DFT results

According to HSE06 on r2SCAN+rVV10 geometries, a free-standing (100) film of 6 cation layers cut from polar orthorhombic (Pca21) ZrO2 (polar axis c, bare) (remark: not checked against measurements; it may have no barrier to the lower form; only metastable) has a surface energy (mean of both faces) of 1.4 J/m2, an energy relative to the bulk monoclinic (P21/c) phase of 430.4 meV per cation and a magnitude of the difference between its faces' vacuum levels of 0.00 eV.
At the r2SCAN on r2SCAN+rVV10 geometries level, a freestanding (-111)-oriented monoclinic Hf0.5Zr0.5O2 (P21/c) thin film with a thickness of 6 cation layers (interleaved Hf and Zr planes, top and bottom surfaces each with 2 H2O adsorbed per 44 Å² cell) (remark: the same calculation in r2SCAN+rVV10 missed its lab check) shows a surface energy (mean of both faces, relative to the crystal and free H2O at 0 K) of 0.2 J/m2 and an energy change from the bare film (per H2O taken up, negative if favorable) of -1.353 eV.
According to r2SCAN+rVV10, free-standing GaN(110) film, zinc blende (F-43m), 10 cation layers (indexed with a = 4.5 Å, b = 4.5 Å, c = 4.5 Å, (2×2) slab, each surface with 3 adsorbed H2O per 57 Å²) (remark: this method missed its lab check) has a surface energy (mean of both faces, relative to the crystal and free H2O at 0 K) of 0.1 J/m2 and an energy change from the bare film (per H2O taken up, negative if favorable) of -2.590 eV.
At the LDA on r2SCAN+rVV10 geometries level, a freestanding (010)-oriented HfO2 thin film 6 cation layers thick, cut from the ferroelectric orthorhombic Pca2_1 phase (pristine surfaces, 1×2 in-plane supercell, bulk polarization along c) (remark: not checked against measurements; it may have no barrier to the lower form; only metastable) shows a surface energy (mean of both faces) of 2.1 J/m2, an energy relative to the bulk monoclinic (P21/c) phase of 632.4 meV per cation and a magnitude of the difference between its faces' vacuum levels of 0.00 eV.